Computed values

Formula	System	Theory	Remark	log₁₀ of the desorption rate coefficient in s⁻¹ at 200 °C	log₁₀ of the desorption rate coefficient in s⁻¹ at 300 °C	log₁₀ of the desorption rate coefficient in s⁻¹ at 400 °C
H2O/Mo3Si(110) (Si-terminated)	-	detailed balance with unit sticking on r2SCAN+rVV10//rev-vdW-DF2	the same calculation in rev-vdW-DF2 missed its lab check on binding energies	8.9	10.0	10.7
SiH3CH2CHCH2 adsorbate on a Ni/Si-terminated NiSi(010) slab (bulk axes b < a < c)	-	detailed balance with unit sticking on rev-vdW-DF2	this method missed its lab check on binding energies	-8.5	-3.5	0.0
CH3C(CH2)CH3 adsorbed on Ir(111)	-	detailed balance with unit sticking on rev-vdW-DF2	this method missed its lab check on binding energies	4.5	6.8	8.3
Mo(CH2CHCH2)Cp(CO)2 adsorbed on Mo(111)	-	detailed balance with unit sticking on rev-vdW-DF2	this method missed its lab check on binding energies; some starts fell apart, so it may be short-lived	-22.4	-14.9	-9.7
CH3I on Rh(111)	-	detailed balance with unit sticking on RPBE//rev-vdW-DF2	the same calculation in rev-vdW-DF2 missed its lab check on binding energies	12.2	12.6	12.9
SiH3N(C(CH3)(NCH3))(CH3) adsorbed on the Si-terminated (111) surface of NiSi2	-	detailed balance with unit sticking on r2SCAN+rVV10//rev-vdW-DF2	the same calculation in rev-vdW-DF2 missed its lab check on binding energies	6.9	9.0	10.4
Al(Me-amd)(CH3)2 adsorbed on Al/Ir-terminated IrAl(110)	Me-amd: N,N'-dimethylacetamidinate	detailed balance with unit sticking on optB88-vdW//rev-vdW-DF2	the same calculation in rev-vdW-DF2 missed its lab check on binding energies	1.1	4.6	7.1
SiCl3CH3 on Si-terminated C54-TiSi2(111)	-	detailed balance with unit sticking on optB88-vdW//rev-vdW-DF2	the same calculation in rev-vdW-DF2 missed its lab check on binding energies	11.4	12.1	12.6
Al(CH3O)Cl2/Al3Ta(110) (Al-terminated)	-	detailed balance with unit sticking on r2SCAN+rVV10//rev-vdW-DF2	the same calculation in rev-vdW-DF2 missed its lab check on binding energies	-13.6	-8.1	-4.4
adsorbed AlHI2 on Al/Rh-terminated RhAl(110)	-	detailed balance with unit sticking on optB88-vdW//rev-vdW-DF2	the same calculation in rev-vdW-DF2 missed its lab check on binding energies; a bond is so stretched that an adsorbate may be little more than its pieces; some starts fell apart, so it may be short-lived	-13.5	-8.3	-4.6
CH2CCHC(CH2)OH adsorbed on Si-terminated PtSi(011) (axes b < a < c)	-	detailed balance with unit sticking on r2SCAN+rVV10//rev-vdW-DF2	the same calculation in rev-vdW-DF2 missed its lab check on binding energies	-17.3	-11.1	-6.7
cyclo[C(CH2CH3)(SiCl3)CHCHCHCH] adsorbate on the Ni-terminated δ-Ni2Si(100) facet (axes b < a < c)	-	detailed balance with unit sticking on optB88-vdW//rev-vdW-DF2	the same calculation in rev-vdW-DF2 missed its lab check on binding energies	-1.3	2.3	4.8
AlCp adsorbed on Al/Ni-terminated NiAl(110)	-	detailed balance with unit sticking on optB88-vdW//rev-vdW-DF2	the same calculation in rev-vdW-DF2 missed its lab check on binding energies	-7.3	-3.2	-0.4
CH3NCH2 adsorbed on Si-terminated ZrSi2(021) (axes c < a < b)	-	detailed balance with unit sticking on rev-vdW-DF2	this method missed its lab check on binding energies	0.0	3.1	5.3
W((CH3)3CN)2(N(CH3)2)2 adsorbed on Si-terminated tetragonal WSi2(112)	-	detailed balance with unit sticking on rev-vdW-DF2	this method missed its lab check on binding energies	-4.9	0.0	3.4
SiCl3F adsorbed on tetragonal MoSi2(110) with mixed Mo/Si termination	-	detailed balance with unit sticking on optB88-vdW//rev-vdW-DF2	the same calculation in rev-vdW-DF2 missed its lab check on binding energies	-2.2	1.0	3.2